Crystal & Space group & Functional & Result & experiment \\
\hline
Cl8 Hg1 Li2 Pu1 & P2/m & r²SCAN+rVV10 & E_above_hull 40 meV/atom; cohesive energy per atom 3.29 eV atom⁻¹; ρ$_{calc}$ 4.24 g/cm3; formation energy E$_f$ calculated with spin–orbit coupling (SOC) -1.784 eV atom⁻¹ & - \\
Hf5O2N5 & Cm & r²SCAN & ΔH$_f$ -2.3 eV atom⁻¹ & - \\
Ag15 In1 Mg4 & P4/mmm & r²SCAN & mean Bader basin volume V$_{Bader}$ of Mg 6.2 Å3; mean Bader basin volume V$_{Bader}$ of Ag 20.7 Å3; mean Bader basin volume V$_{Bader}$ of In 18.3 Å3 & - \\
Al4 La2 Pd1 Zn3 & P$\bar{4}$m2 & r²SCAN & n(Zn 3d) per atom summed over filled states 9.9; DOS-weighted average of E − E$_F$ over occupied Zn 3d states -7.51 eV; n(Al 3p) per atom summed over filled states 2.6; DOS-weighted average of E − E$_F$ over occupied Al 3p states -2.63 eV & - \\
Fe2 Ni3 O24 P6 Ti1 & R3 & r²SCAN+U & n(P 3p) per atom summed over filled states 1.0; normalized first moment of the occupied P 3p projected density of states about the VBM -5.48 eV; n(O 2p) per atom summed over filled states 5.0; normalized first moment of the occupied O 2p projected density of states about the VBM -3.37 eV & - \\
Cs1 Mn1 Se2 & Immm & r²SCAN+rVV10 & E_above_hull 79 meV/atom; cohesive energy per atom 3.47 eV atom⁻¹; ρ$_{calc}$ 4.44 g/cm3 & - \\
La4Y3In4 & Immm & r²SCAN & unscreened intraband plasma energy 2.72 eV; lowest unscreened intraband plasma energy over electric-field directions 1.44 eV; lowest-energy plasmon 11.55 eV; plasmonic FOM (−Re ε/Im ε) at 633 nm 0.16; solar energy absorption of an opaque layer 41 %; light transmittance τ$_v$ of a 10 nm layer 26 % & - \\
As2 Ba1 Bi2 & R$\bar{3}$m & r²SCAN+rVV10 & NN Bi–As separation 2.90 Å; NN Ba–As separation 3.35 Å & - \\
SrNi2Ge2 & I4/mmm & r²SCAN & (ρλ)_max (worst transport axis) 15.5 ×10⁻¹⁶ Ω m² & - \\
Ca1 Ce1 F8 Na2 & I$\bar{4}$m2 & r²SCAN shifted to the HSE06 gap & photon energy at which the direct absorption coefficient reaches 1 μm⁻¹ 4.87 eV; calculated E$_{onset}$ − E$_g$ 0.13 eV; photon energy at which the direct absorption coefficient reaches 10 μm⁻¹ 5.05 eV; 589 nm absorption coefficient due to k-conserving transitions 0.00 per μm; ideal solar cell efficiency η (thickness L = 0.5 μm, direct absorption) 0.0 % & - \\
F6 Sr1 V1 Zn1 & P312 & r²SCAN+U shifted to the HSE06 gap & photon energy at which the direct absorption coefficient reaches 1 μm⁻¹ 6.24 eV; calculated E$_{onset}$ − E$_g$ 3.35 eV; photon energy at which the direct absorption coefficient reaches 10 μm⁻¹ 8.73 eV; 589 nm absorption coefficient due to k-conserving transitions 0.00 per μm; ideal solar cell efficiency η (thickness L = 0.5 μm, direct absorption) 0.4 % & - \\
C1 Mg1 O3 & P321 & r²SCAN & E_above_hull 28 meV/atom; cohesive energy per atom 5.75 eV atom⁻¹; ρ$_{calc}$ 2.97 g/cm3 & C1 Mg1 O3 (R-3c): cohesive energy 2707.7 kJ/mol (enthalpy of atomisation at 298 K); C1 Mg1 O3 (magnesite, R-3c): density 3 g/cm³ (specific gravity) \\
SrBiUO2 & I4mm & r²SCAN & μ_Bi -0.06 μ_B; μ_U 1.55 μ_B; μ_O -0.05 μ_B & - \\
Al2 Au3 Sr1 & Cmcm & r²SCAN & magnitude of e²qQ/h at the Al site 3.84 MHz; highest-frequency Al NQR line 1.06 MHz & - \\
C2 Rh1 Zr4 & Cmcm & r²SCAN & ΔH$_f$ -0.8 eV atom⁻¹ & - \\
Rb2LiVCl6 & C2/m & r²SCAN+U+rVV10 & density-of-states mass of conduction electrons 18 m_e; effective DOS N$_c$ (T = 300 K) 2e+21 cm^-3; CB1–CB2 separation within the CBM spin channel 1.17 eV; hole effective mass m$_p$* 22 m_e; m$_{dh}$* 13 m_e; effective density of states in the valence band at 300 K 1.1e+21 cm^-3 & - \\